At the hybrid DFT (HSE06) level, Zr2TiNi [P4mm, tetragonal] (remark: doubtful: it includes the strain energy of another functional's geometry) shows an enthalpy of formation of -0.1 eV atom⁻¹.